Calculated properties

a-SiO2 (4.1 OH/nm²), band of the O-C stretch of CH3 bonded to O (mixed with the bend of OH bonded to Si; the highest in wavenumber of 3 such; one mode per cell) at the reacting site before the step O-H* + O-Hf(OMe)3* → (O)2Hf(OMe)2* + MeOH (earlier: Hf(OMe)4 monomer binds at O-H and loses OMe as MeOH), 1.5 nm² surface cell; GGA-PBEsol (remark: not checked against measurements; one small patch, and a learned potential made the glass); infrared intensity (per cell, field normal to the surface) 6.5 km/mol